Calculated properties

formula, symmetry, system, theory, result
InGaPSb, "P3m1, trigonal", -, PBEsol, lattice constant a 4.199 Å; unit-cell edge length c 7.067 Å
Ag3SbS2Se2, C2, -, r²SCAN, lattice constant a 13.07 Å; b-axis lattice constant 5.902 Å; unit-cell edge length c 5.976 Å
TaIr, "Pmma, orthorhombic", "indium substitutional on tantalum (InTa) (site 1 of 2), 1 in 12", r²SCAN, lattice constant a 13.81 Å; b-axis lattice constant 2.872 Å; unit-cell edge length c 4.829 Å; mean distance between the dopant and its 12 nearest neighbours 2.846 Å; change in average atomic volume 0.617 %
MnNiSe2, "P-3m1, trigonal", -, r²SCAN, lattice constant a 3.780 Å; unit-cell edge length c 6.027 Å; calculated density 6.046 g/cc; mean nearest-neighbour (NN) spacing 2.619 Å; shortest interatomic distance 2.584 Å
Mg2CdZn2Se5, "Imm2, orthorhombic", "antimony substitutional on selenium (SbSe) (next to 3 Mg and 1 Zn), 2.86% Sb", r²SCAN, lattice constant a 4.121 Å; b-axis lattice constant 20.79 Å; unit-cell edge length c 5.951 Å; mean distance between the dopant and its 4 nearest neighbours 2.734 Å; change in average atomic volume 0.812 %
TiV5W2, "I4/mmm, tetragonal", "scandium substitutional on titanium (Sc_{Ti}), 1 in 4", r²SCAN, lattice constant a 6.140 Å; unit-cell edge length c 6.117 Å; mean distance between the dopant and its 8 nearest neighbours 2.698 Å; change in average atomic volume 0.841 %
TiSnS4, "P222_1, orthorhombic", "antimony substitutional on tin (SbSn), 1 in 4", r²SCAN, lattice constant a 5.565 Å; b-axis lattice constant 10.15 Å; unit-cell edge length c 5.693 Å; mean distance between the dopant and its 4 nearest neighbours 2.484 Å; change in average atomic volume -0.608 %
Mg2VI6, "P-31m, trigonal", -, HSE06+D3, lattice constant a 7.151 Å; unit-cell edge length c 7.030 Å; calculated density 4.592 g/cc; mean nearest-neighbour (NN) spacing 2.871 Å; mean interlayer distance 7.030 Å
Ga7AlAs8, Fmm2, "In substituting for Ga (site 2 of 3), 1 in 14", r²SCAN, lattice constant a 8.063 Å; b-axis lattice constant 16.10 Å; unit-cell edge length c 11.38 Å; mean distance between the dopant and its 4 nearest neighbours 2.597 Å; change in average atomic volume 1.452 %
Ba2Sr3InGa5, "P-6m2, hexagonal", -, r²SCAN, lattice constant a 5.905 Å; unit-cell edge length c 10.74 Å
KZnAs, "P-6m2, hexagonal", "sulfur substitutional on arsenic (SAs), 1 in 12", r²SCAN, lattice constant a 4.192 Å; unit-cell edge length c 5.179 Å; mean distance between the dopant and its 3 nearest neighbours 2.433 Å; change in average atomic volume -0.434 %
Be3ZnTe4, "P-43m, cubic", -, r²SCAN, lattice constant a 5.776 Å
ZrTa3Al2C2, "P3m1, trigonal", -, r²SCAN, lattice constant a 3.123 Å; unit-cell edge length c 14.12 Å
CuGaGe, F-43m, -, r²SCAN, lattice constant a 5.804 Å; calculated density 6.996 g/cc; mean nearest-neighbour (NN) spacing 2.513 Å; shortest interatomic distance 2.513 Å
Pb5S2SeTe2, "C2/m, monoclinic", -, HSE06, lattice constant a 14.61 Å; b-axis lattice constant 4.397 Å; unit-cell edge length c 10.79 Å; calculated density 7.897 g/cc; mean nearest-neighbour (NN) spacing 3.049 Å; conventional unit-cell parameter β 119.5 degrees
LiF2H, "P6_3/mmc, hexagonal", -, HSE06, lattice constant a 2.985 Å; unit-cell edge length c 8.747 Å
Li2PbGeCl6, "R3, rhombohedral", "antimony substitutional on germanium (SbGe), 1 in 4", r²SCAN, lattice constant a 6.880 Å; unit-cell edge length c 18.24 Å; mean distance between the dopant and its 3 nearest neighbours 2.671 Å; change in average atomic volume 0.307 %
TiPtSi, "Pnma, orthorhombic", "niobium substitutional on titanium (NbTi), 1 in 8", r²SCAN, lattice constant a 6.364 Å; b-axis lattice constant 3.794 Å; unit-cell edge length c 7.352 Å; mean distance between the dopant and its 15 nearest neighbours 2.957 Å; change in average atomic volume 0.301 %
Ti4CuAl5, "P3m1, trigonal", -, r²SCAN, lattice constant a 2.876 Å; unit-cell edge length c 22.28 Å
Ga3Al20InSb24, "P31m, trigonal", -, HSE06, lattice constant a 7.547 Å; unit-cell edge length c 28.70 Å
Sr3Nb2O7, "I4/mmm, tetragonal", -, r²SCAN, lattice constant a 4.022 Å; unit-cell edge length c 20.74 Å
ScGaAlN3, Cmc21, -, r²SCAN, lattice constant a 3.262 Å; b-axis lattice constant 17.31 Å; unit-cell edge length c 5.047 Å
In5P2AsSb2, F222, "Zn substituting for In (next to 4 Sb), 1 in 15", r²SCAN, lattice constant a 6.129 Å; b-axis lattice constant 6.131 Å; unit-cell edge length c 31.24 Å; mean distance between the dopant and its 4 nearest neighbours 2.611 Å; change in average atomic volume -1.716 %
D019 MoCo3, P63/mmc, "Na substituting for Co, 1 in 18", PBEsol, lattice constant a 5.076 Å; unit-cell edge length c 4.070 Å; mean distance between the dopant and its 12 nearest neighbours 2.587 Å; change in average atomic volume 2.280 %
Au2Bi3, P63/mmc, -, r²SCAN, lattice constant a 4.844 Å; unit-cell edge length c 13.52 Å; calculated density 12.34 g/cc; mean nearest-neighbour (NN) spacing 2.939 Å; shortest interatomic distance 2.831 Å
D019 Ti3In, "P6_3/mmc, hexagonal", "germanium substitutional on titanium (GeTi), 1 in 18", r²SCAN, lattice constant a 5.920 Å; unit-cell edge length c 4.771 Å; mean distance between the dopant and its 12 nearest neighbours 2.917 Å; change in average atomic volume -0.398 %
Ta3NbV2C6, P4mm, -, r²SCAN, lattice constant a 3.104 Å; unit-cell edge length c 13.11 Å
triclinic La2W2O9, -, "europium substitutional on lanthanum (EuLa) (site 1 of 2), 1 in 4", PBEsol, lattice constant a 6.945 Å; b-axis lattice constant 7.199 Å; unit-cell edge length c 7.375 Å; mean distance between the dopant and its 9 nearest neighbours 2.534 Å; change in average atomic volume -0.307 %
NbMoNi14, "P4/mmm, tetragonal", "cobalt substitutional on nickel (CoNi) (site 2 of 5), 1 in 28", PBEsol, lattice constant a 5.019 Å; unit-cell edge length c 7.001 Å; mean distance between the dopant and its 12 nearest neighbours 2.468 Å; change in average atomic volume 0.073 %
ScGe, "P2_1/m, monoclinic", -, r²SCAN, lattice constant a 4.020 Å; b-axis lattice constant 3.767 Å; unit-cell edge length c 5.431 Å; calculated density 5.111 g/cc; mean nearest-neighbour (NN) spacing 2.688 Å; average bond length from Ge to its 2 closest atoms 2.613 Å
Zn2STe, "R3m, rhombohedral", "arsenic substitutional on sulfur (AsS) (site 1 of 2), 1 in 8", r²SCAN, lattice constant a 4.054 Å; unit-cell edge length c 40.42 Å; mean distance between the dopant and its 4 nearest neighbours 2.388 Å; change in average atomic volume 0.162 %
Sr2CaPbS4, "P2/m, monoclinic", "aluminum substitutional on lead (AlPb), 25% Al", r²SCAN, lattice constant a 7.221 Å; b-axis lattice constant 4.168 Å; unit-cell edge length c 7.260 Å; mean distance between the dopant and its 6 nearest neighbours 2.773 Å; change in average atomic volume -2.218 %